{"formula": "tetragonal Nb₅Ni₄P₄", "sg": "I4/m", "xc": "DFT (r2SCAN)", "400–700 nm absorption cross section per volume of a sphere in water in the small-particle limit [μm²/μm³]": 12, "700–1350 nm absorption cross section per volume of a sphere in water in the small-particle limit [μm²/μm³]": 4.3}